Formula & Symmetry & System & Method & Remark & Result \\
\hline
Pb₄SO₇ & R3, #146 & - & MS2 & doubtful: it includes the strain energy of another functional's geometry & ΔH_mix relative to PbO₂ (Pa3̄) and PbS₂ (Pa3̄) 128.4 meV per atom \\
ramsdellite-type TiO₂ & - & Ti-site Ir, sublattice concentration 1/8 & MACE-MPA-0+D3(BJ) (machine-learned potential) & - & energy of substitution 7.7 eV \\